Computed values

Task: estimate the PBEsol result for the ScAuAg(100) surface in P4/nmm, No. 129 (5.3 Å slab).
Answer: near-Fermi-level density of states (DOS, window half-width ≈ 0.2 eV) 0.805 states/eV per atom

Task: estimate the PBEsol result for Pd2Ge in I4/mmm, No. 139.
Answer: near-Fermi-level density of states (DOS, window half-width ≈ 0.2 eV) 0.309 states/eV per atom and average band velocity magnitude at EF 8.847 10⁵ m/s

Task: estimate the r2SCAN+SOC result for Ta2Ru in P4/mmm.
Answer: near-Fermi-level density of states (DOS, window half-width ≈ 0.2 eV) 0.757 states/eV per atom

Task: estimate the PBEsol result for the Zr2Ti3RuN6(010) surface in C2/m, No. 12 (9.2 Å slab).
Answer: near-Fermi-level density of states (DOS, window half-width ≈ 0.2 eV) 0.697 states/eV per atom

Q: What does HSE12s give for a (001)-oriented film of RhPtPd4 (roughly 13 angstroms thick, using the ordered phase's crystallographic axes, outermost palladium atoms replaced by copper)?
A: The near-Fermi-level density of states (DOS, window half-width ≈ 0.2 eV) is 0.410 states/eV per atom, the spin polarization near EF is -53.31 % and the largest atomic spin magnetic moment is 1.794 Bohr magnetons.

Task: estimate the LDA result for ordered Sn0.5Ge0.5 in P63/mmc, No. 194.
Answer: near-Fermi-level density of states (DOS, window half-width ≈ 0.2 eV) 0.044 states/eV per atom

Q: What does PBEsol give for the (10-10) surface of TiRhP in P-62m (21.5 Å film)?
A: The near-Fermi-level density of states (DOS, window half-width ≈ 0.2 eV) is 0.780 states/eV per atom.

Task: estimate the HSE06 result for the TaNiGa(10-10) surface in P-62m, No. 189 (5.4 Å slab).
Answer: near-Fermi-level density of states (DOS, window half-width ≈ 0.2 eV) 0.706 states/eV per atom

Task: estimate the r²SCAN result for the MgHfSn2(10-10) surface in R-3m, No. 166 (4.8 Å slab) (remark: doubtful).
Answer: near-Fermi-level density of states (DOS, window half-width ≈ 0.2 eV) 0.495 states/eV per atom

Task: estimate the LDA result for the Sr3InAlSi2(010) surface in Imm2, No. 44 (9.5 Å slab).
Answer: near-Fermi-level density of states (DOS, window half-width ≈ 0.2 eV) 0.540 states/eV per atom

Q: What does rMS-RPBEl give for the RuCo2Cu(100) surface in I-4m2, No. 119 (5.3 Å slab)?
A: The near-Fermi-level density of states (DOS, window half-width ≈ 0.2 eV) is 0.776 states/eV per atom, the spin polarization near EF is -28.09 % and the largest atomic spin magnetic moment is 2.077 Bohr magnetons.

Task: estimate the PBEsol result for the RhNiSi4(11-20) surface in R-3m, No. 166 (7.8 Å slab).
Answer: near-Fermi-level density of states (DOS, window half-width ≈ 0.2 eV) 0.390 states/eV per atom